DFT results

crystal & symmetry & theory & magnetic moment per atom [μB/atom] \\
\hline
MnZrO3 & R-3 & mBJ & 0.0 \\